{"formula": "cubic cerium ruthenium phosphide CeRu4P12", "sg": "Im-3, #204", "case": "ISPIN = 1", "xc": "r²SCAN", "volume [Å³/atom]": 15.4}